First-principles data

MgCdAt4 in #17 (4 + 4 superlattice) was studied in PET-MAD-S 1.6 (machine-learned potential) (remark: doubtful: it relaxed to a cell whose proportions differ from the given one's by over 8%), where its formation energy equals -0.89 eV per atom.

Within AM05, Ca2MoWO8 in #82 (1 + 1 superlattice) (remark: doubtful: it includes the strain energy of another functional's geometry) is found to have a formation energy of -2.55 eV per atom.

Mg3ZnS4 in #215 was studied in PET-MAD-S 1.6 (machine-learned potential), where its formation energy equals -1.50 eV per atom.

Within PET-OMat-S (machine-learned potential), Ni2BC in #12 (2 + 2 superlattice) is found to have a formation energy of 0.17 eV per atom.

Within WC, Nb2Ir3Ru3 in #187 (1 + 1 superlattice) (remark: doubtful: it includes the strain energy of another functional's geometry) is found to have a formation energy of -0.39 eV per atom.

Within WC, TaTiW2 in #123 (1 + 1 superlattice) is found to have a formation energy of -0.02 eV per atom.

Within GGA-PBEsol, Sc3BiSeS in #59 (2 + 2 superlattice) is found to have a formation energy of -1.39 eV per atom.

Within HSE06 hybrid DFT, SrAlBi2 in P4/mmm is found to have a formation energy of -0.30 eV per atom.